First-principles data

r²SCAN+D3(BJ)-ATM gives CuIn5 (space group P4/mmm) (-4.5% biaxial strain in the (100) plane, other dimensions held) a N(E) within ~0.2 eV of EF of 0.410 states/eV per atom, an energy difference ΔE with respect to the unstrained lattice of 36.16 meV/atom and an average in-plane normal stress (+ tensile, − compressive) of -6.735 GPa.

DFT (r2SCAN) predicts that sigma-Ta2Al (space group P42/mnm) (-0.5% uniaxial strain along [100]) has a c of 5.202 Å, a density ρ of 12.70 g/cm3, an average nearest-neighbor distance of 2.652 Å, a distance from aluminum to the closest atom in its first coordination shell of 2.669 Å, a largest Al–ligand distance in the first coordination shell of 3.068 Å and an avg. transverse strain εT of 0.122 %. Measurements on unstrained Ta2Al (Nb2Al type, P42/mnm) find a = 9.828, c = 5.232 Å. Measurements on unstrained Ta2Al (P42/mnm) find a density of 12.774 g/cm³ (X-ray).

DFT (PBEsol) gives MnCoPd2Ni2 (space group P2/m) (-0.75% uniaxial strain along [010]) a magnetic moment per atom of 1.16 μB per atom.

PET-OMat-S (machine-learned potential) predicts that Hf2ZrCr3N6 (space group P-62m) has a bulk modulus K of 297 GPa.

WC predicts that Ag2BiGaSe4 (space group P-1) (P-1 order) has a hole eff. mass (directional harmonic avg.) of 0.629 m_e.

hybrid DFT (HSE06) gives GaAl2P3 (space group Cc) (-2% uniaxial strain along [100]) a conduction-band effective mass of 0.33 m_e.

hybrid DFT (HSE06) gives GeSe (space group P63/mmc) (at 0.5 GPa) a N(E) within ~0.2 eV of EF of 0.108 states/eV per atom.

LDA+U predicts that CaMnO3 (space group Cmcm) has a mean atomic volume of 15.7 A^3/atom.

TM predicts that Hf3PtS8 (space group P-3m1) has a hole eff. mass (directional harmonic avg.) of 1.070 m_e.

r²SCAN+rVV10 predicts that Ni2PdIn2 (space group P3m1) (on the lattice of Ni2CuIn2) has a N(E) within ~0.2 eV of EF of 0.516 states/eV per atom.

DFT (r2SCAN) predicts that NaCdAsO4 (space group I-4) has a hole eff. mass (directional harmonic avg.) of 5.240 m_e.

MACE-MPA-0 (machine-learned potential) gives Ga6C3N2 (space group R-3m) a bulk modulus K of 139 GPa.

DFT (LDA) predicts that HgGaCl4 (space group P-1) (at 1 GPa) has a computed minimum direct band gap of 2.873 eV.

DFT (r2SCAN) gives HfZr2N3 (space group P21/m) a formation energy per atom of -1.93 eV per atom.

DFT (LDA) gives ScAlO3 (space group P21/m) a conduction-band effective mass of 2.71 m_e.

WC predicts that Ta2Ag (space group Fmmm) (on the lattice of Ta2Zn) has a N(E) within ~0.2 eV of EF of 0.680 states/eV per atom and an average Fermi velocity of 4.725 10⁵ m/s.